Simulation summary

Formula & System & Functional & Remark & Share of the conduction band edge on C [%] & Spin splitting of the conduction band edge (minority minus majority) [eV] \\
\hline
carbon-doped GaAlAs2 (P-4m2) containing 3.4×10²⁰ cm⁻³ of substitutional C_Al (3.12% of that sublattice) & ordered alloy, periodically repeated neutral dopants, lattice constants fixed at the undoped r2SCAN values, no SOC & TASK on r²SCAN geometries & not checked against measurements & 1.5 & 0.023 \\